Calculated properties

[BLYP] monoclinic CuFe2Zr2 (#15): density of states within about 0.2 eV of the Fermi level = 1.039 states/eV per atom